First-principles data

coloradoite (HgTe), -1.2% biaxial strain in the (001) plane
functional: Stillinger-Weber (force field)
E_strain: 1.490 meV/atom
mean in-plane normal stress in the tension-positive convention: -0.595 GPa

TiNbGaAl (space group Pmmm), +1% biaxial strain in the (100) plane
functional: PET-OMat-S (machine-learned potential)
E_strain: 1.757 meV/atom
mean in-plane normal stress in the tension-positive convention: 1.416 GPa

ordered GaTe0.125Se0.875 (space group P3m1), +1.5% uniaxial strain along [11-20]
functional: r2SCAN+D3(BJ)
E_strain: 1.573 meV/atom
σ_uniaxial (tensile > 0): 1.299 GPa

ordered Mg0.25Cd0.25Zn0.5Se0.5S0.5 (space group C2), -2.25% biaxial strain in the (001) plane, other dimensions held
functional: LDA
E_strain: 10.79 meV/atom
mean in-plane normal stress in the tension-positive convention: -3.535 GPa

Ga2AlN3 (space group P3m1), +3% uniaxial strain along [0001]
functional: PBEsol
E_strain: 11.02 meV/atom
σ_uniaxial (tensile > 0): 10.99 GPa

α-Bi2SeO5, +1.6% biaxial strain in the (100) plane, other dimensions held
functional: PET-OMat-S+D3(BJ) (machine-learned potential)
E_strain: 3.202 meV/atom
mean in-plane normal stress in the tension-positive convention: 1.898 GPa

Cs2CaCd2S4 (space group C2/m), -2.4% uniaxial strain along [100]
functional: PBEsol
E_strain: 2.200 meV/atom
σ_uniaxial (tensile > 0): -1.067 GPa

AlB3N4 (space group P-43m), +1.5% uniaxial strain along [111]
functional: GFN1-xTB (tight binding)
E_strain: 2.539 meV/atom
σ_uniaxial (tensile > 0): 7.421 GPa

ordered Cd0.2Zn0.8Te (space group P3m1), +1% biaxial strain in the (0001) plane
functional: r2SCAN
E_strain: 1.777 meV/atom
mean in-plane normal stress in the tension-positive convention: 0.934 GPa

ordered TlCd0.5Zn0.5F3 (space group P4/mmm), +2.4% biaxial strain in the (001) plane, other dimensions held
functional: r2SCAN
E_strain: 9.048 meV/atom
mean in-plane normal stress in the tension-positive convention: 3.610 GPa

MAX-phase Zr2InN, -0.75% biaxial strain in the (0001) plane
functional: PET-OMat-S (machine-learned potential)
E_strain: 1.537 meV/atom
mean in-plane normal stress in the tension-positive convention: -1.847 GPa

Rb2SeCl4IBr (space group I4mm), +2.25% shear strain between [100] and [001]
functional: PBEsol
E_strain: 0.381 meV/atom
shear stress: 0.183 GPa